Formula; Space group; System; Method; Remark; Highest zone-center phonon frequency [cm-1]
Li3Ba2Ge; R-3m, rhombohedral; with the lattice vectors of Ba2Mg3Ge; r2SCAN; without LO-TO splitting; 301
Al3In2P4Sb; R3m, rhombohedral; biaxial ε∥ = -1%, (11-20) plane; PET-OMat-S (machine-learned potential); without LO-TO splitting; 433
PbGe; Imm2, orthorhombic; -; r2SCAN; without LO-TO splitting; 245
SrAg4Sb2; R-3m; +3% uniaxial strain along [11-20], other dimensions held; PBEsol; without LO-TO splitting; 143
Fe2SrO6; P-31m, trigonal; with the lattice vectors of SrRu2O6; SevenNet-l3i5 (machine-learned potential); without LO-TO splitting; 528
Co2TaTiSi2; Amm2, orthorhombic; biaxial ε∥ = -2.4%, (010) plane; PBEsol; without LO-TO splitting; 430
ZnPtV6; Pm-3, cubic; -; MACE-MPA-0 (machine-learned potential); without LO-TO splitting; 194
Ga2BaTe4; Cccm, orthorhombic; -; PBEsol; without LO-TO splitting; 231
antiperovskite Ba3SnO; Pm-3m; -; PBEsol; without LO-TO splitting; 163
PbV5; Cmmm, orthorhombic; -; PET-OMat-S (machine-learned potential); without LO-TO splitting; 305
KYF4; P4/mmm; -; LDA; without LO-TO splitting; 428
Pd3Sc2Mg; P4/mmm, tetragonal; uniaxially strained by +3.6% along [110]; PBEsol; without LO-TO splitting; 289